Task: estimate the Boltzmann equation in PET-OMat, on a structure that the potential relaxed and DFT didn't result for Cs$_3$NiO$_3$ (P-1) (temperature: 300).
Answer: mean width of the phonons, as a share of their frequency, at 300 K by the Boltzmann equation in a learned potential 8.12 %

Task: estimate the Boltzmann equation in PET-MAD, on a structure that the potential relaxed and DFT didn't result for Zn2AsBr (I-42d) (temperature: 300).
Answer: mean width of the phonons, as a share of their frequency, at 300 K by the Boltzmann equation in a learned potential 23.88 %